Computed values

## *CH3C(CH3)NH → *CH3C(CH3)N + *H over Mo(321)
rev-vdW-DF2 results
remark: this method missed its lab check
activation barrier from the adsorbed reactant: 0.82 eV
energy of the transition state relative to the gas-phase reactant: -1.55 eV

## reaction Ir(acac)(CO)2* → Ir(CO)2* + acac* on Ir(111) precovered with 7.4 Si per nm², 1.61 nm² cell, acac: acetylacetonate
RPBE//rev-vdW-DF2 results
activation barrier from the adsorbed reactant: 0.21 eV
energy of the transition state relative to the gas-phase reactant: -0.19 eV
energy of the transition state less that on the clean surface, both relative to the gas: -0.69 eV

## decomposition of adsorbed Si(CH3)(OC(CH3)(CHC(CH3)(O))) to adsorbed SiOC(CH3)(CHC(CH3)(O)) and adsorbed CH3 on Ru(0001)
RPBE//rev-vdW-DF2 results
activation barrier from the adsorbed reactant: 1.70 eV

## *CH2CO → *CH2C + *O over Rh(211)
optB88-vdW//rev-vdW-DF2 results
remark: the same calculation in rev-vdW-DF2 missed its lab check
activation barrier from the adsorbed reactant: 0.58 eV
energy of the transition state relative to the gas-phase reactant: -1.40 eV